NiTa2Se4 (P3m1) by r2SCAN+rVV10 => V/N 19.7 Å³/atom